Calculations on Si-H bond cleavage in SiH(SiH3)2-H (Si cluster model) by aqueous HF (4 added explicit waters, c(etchant) = 1 mol/L, along the associative path) with PBE0-D3(BJ)/SMD//B3LYP-D4 (remark: this method missed its lab check; the change with temperature is unreliable) yield a log10 of the Eyring rate per bond in s⁻¹ (80 °C, 1 mol/L of etchant) of -0.8.